{"formula": "rhombohedral Nb2GaC (niobium gallium carbide)", "sg": "No. 166", "case": "substitutional Pb on the Ga site, 1 out of 7", "xc": "r²SCAN+SOC", "ΔE_sub [eV]": 0.98}